DFT results

D022 titanium trialuminide | PBEsol+DMFT | maximum dynamically screened moment of a d shell in the paramagnetic state: 0.134 Bohr magnetons | largest instantaneous d-shell moment m<sub>inst</sub>: 1.668 Bohr magnetons | mass enhancement factor: 1.133
CrMnB<sub>4</sub> (P6/mmm), 2 + 2 superlattice | PBEsol+DMFT | maximum dynamically screened moment of a d shell in the paramagnetic state: 1.526 Bohr magnetons | largest instantaneous d-shell moment m<sub>inst</sub>: 2.300 Bohr magnetons
In<sub>4</sub>AgNi (P4/nbm), 1 + 1 superlattice | PBEsol+DMFT | maximum dynamically screened moment of a d shell in the paramagnetic state: 0.041 Bohr magnetons | largest instantaneous d-shell moment m<sub>inst</sub>: 0.943 Bohr magnetons | mass enhancement factor: 1.092
CoFeZr<sub>4</sub> (I422) | PBEsol+DMFT | maximum dynamically screened moment of a d shell in the paramagnetic state: 0.221 Bohr magnetons | largest instantaneous d-shell moment m<sub>inst</sub>: 1.756 Bohr magnetons | mass enhancement factor: 1.136
MoV<sub>2</sub>TiN<sub>2</sub> (Imm2) | PBEsol+DMFT | maximum dynamically screened moment of a d shell in the paramagnetic state: 0.289 Bohr magnetons | largest instantaneous d-shell moment m<sub>inst</sub>: 1.845 Bohr magnetons | mass enhancement factor: 1.304
MoGeO<sub>2</sub> (R-3m) | PBEsol+DMFT | maximum dynamically screened moment of a d shell in the paramagnetic state: 0.092 Bohr magnetons | largest instantaneous d-shell moment m<sub>inst</sub>: 1.635 Bohr magnetons | mass enhancement factor: 1.127
TaNbRu2Co2Al2 (P-4m2), 2 + 2 superlattice | PBEsol+DMFT | maximum dynamically screened moment of a d shell in the paramagnetic state: 0.657 Bohr magnetons | largest instantaneous d-shell moment m<sub>inst</sub>: 1.683 Bohr magnetons | mass enhancement factor: 1.790
titanium tin carbide MAX phase | PBEsol+DMFT | maximum dynamically screened moment of a d shell in the paramagnetic state: 0.064 Bohr magnetons | largest instantaneous d-shell moment m<sub>inst</sub>: 1.573 Bohr magnetons | mass enhancement factor: 1.113
NiCoWMo (P4/nmm), 1 + 1 superlattice | PBEsol+DMFT | maximum dynamically screened moment of a d shell in the paramagnetic state: 0.405 Bohr magnetons | largest instantaneous d-shell moment m<sub>inst</sub>: 1.754 Bohr magnetons | mass enhancement factor: 1.514
AlCu<sub>2</sub>Ti (P4/mmm) | PBEsol+DMFT | maximum dynamically screened moment of a d shell in the paramagnetic state: 0.465 Bohr magnetons | largest instantaneous d-shell moment m<sub>inst</sub>: 1.695 Bohr magnetons | mass enhancement factor: 1.421
VTiN<sub>2</sub> (R-3m), 2 + 2 superlattice | PBEsol+DMFT | maximum dynamically screened moment of a d shell in the paramagnetic state: 0.708 Bohr magnetons | largest instantaneous d-shell moment m<sub>inst</sub>: 1.913 Bohr magnetons | mass enhancement factor: 1.757
SnCrVC (P-3m1) | PBEsol+DMFT | maximum dynamically screened moment of a d shell in the paramagnetic state: 0.693 Bohr magnetons | largest instantaneous d-shell moment m<sub>inst</sub>: 2.045 Bohr magnetons | mass enhancement factor: 1.504